In experiments on BeO (P63mc), the formation enthalpy is -609.4 kJ/mol (298 K). We ran HSE06 on BeO (F-43m) and found that its formation energy is -2.86 eV/atom. We ran r2SCAN+rVV10 on an indium dopant on a gallium site (In_Ga) in Co2 Ga1 Nb1 (Fm-3m) (1 out of 8) and found that its density of states within about 0.4 eV of the Fermi level is 0.258 states/eV per atom, its spin polarisation near the Fermi level is 73.92 %, its net spin moment of the cell is 16 μB and its largest spin moment on one atom is 1.169 μB. When the (11-20) surface of SrNiAl2 (R-3m) (12.5 Å film) is calculated with LDA, the work function is 3.66 eV. We ran rev-vdW-DF2 on a scandium dopant on a zirconium site (Sc_Zr) in Cu4 Mg3 Zr1 (R-3m) (1 out of 4) and found that its density of states within about 0.4 eV of the Fermi level is 0.441 states/eV per atom. When F2 H2 Hg1 Mg1 O2 (Pm) is calculated with r²SCAN, the shear modulus (Hill average) is 19.47 GPa, the Young's modulus (Hill average) is 54.21 GPa, the Poisson's ratio (Hill average) is 0.392, the longitudinal speed of sound in a polycrystal is 4.320 km/s, the transverse speed of sound in a polycrystal is 1.819 km/s and the elastic Debye temperature is 279.9 K. When Al4 Ni1 Zn1(110) surface (I41/amd) (8.2-Å-thick slab) is calculated with GGA-PBEsol, the density of states within about 0.2 eV of the Fermi level is 0.450 states/eV per atom. We ran PBEsol+SOC on Sb substituting for Se (site 1 of 5) in Mg2Cd4SSe5 (Pm) (1 in 10) (remark: doubtful: the moment doesn't fit the electron count, so bands are partly filled on this k-mesh) and found that its net spin moment of the cell is 0.670 μB, its largest spin moment on one atom is 0.149 μB and its largest orbital moment on one atom, in size is 0.026 μB. When a silicon dopant on a phosphorus site (Si_P) in Fe2 O7 P2 (C2/m) (1 out of 6) is calculated with optB86b-vdW, the net spin moment of the cell is 25 μB and the largest spin moment on one atom is 3.731 μB. We ran HSE06 on a tin dopant on a nickel site (Sn_Ni) (site 1 of 2) in Ir1 Mg1 Ni2 O6 (R3) (1 out of 8) (remark: doubtful: it includes the strain energy of another functional's geometry) and found that its substitution energy is -1.87 eV. We ran r²SCAN on a sulfur dopant on a carbon site (S_C) (site 3 of 3) in C4 O3 Ti8 (C2/m) (1 out of 8) and found that its lattice constant a is 8.690 Å, its lattice constant b is 8.720 Å, its lattice constant c is 6.117 Å, its mean distance from the doped site to its 6 nearest neighbours is 2.336 Å and its change in volume per atom is 3.953 %. We ran GGA-PBEsol on In2 O5 Sr2 (C2/m) (remark: without LO-TO splitting) and found that its highest zone-center phonon is 566 cm-1. When SrAg4 (I4/mmm) is calculated with HISS, the density of states within about 0.4 eV of the Fermi level is 0.296 states/eV per atom. When a hafnium dopant on an yttrium site (Hf_Y) in Sc2 Y1 (P-3m1) (1 out of 9) is calculated with BEEF-vdW (remark: doubtful: it includes the strain energy of another functional's geometry), the substitution energy is 0.16 eV. When Al5 As1 P1 Sb3 (Imm2) is calculated with HSE06, the lattice constant a is 4.199 Å, the lattice constant b is 4.200 Å, the lattice constant c is 29.55 Å, the density is 3.863 g/cm³, the mean distance to the nearest neighbour is 2.551 Å and the shortest distance between two atoms is 2.444 Å. We ran vdW-DF-C09 on the neutral palladium vacancy (V_Pd) (site 2 of 7) in Bi1 Pd14 Pt1 (Amm2) (32-atom cell, chemical potentials of the pure elements) (remark: doubtful: it includes the strain energy of another functional's geometry) and found that its formation energy is 1.54 eV. We ran HISS on a neutral Ga-on-Mg antisite in Mg3Ru2Ga3 (P-62m) (24-atom cell) and found that its density of states within about 0.4 eV of the Fermi level is 0.359 states/eV per atom.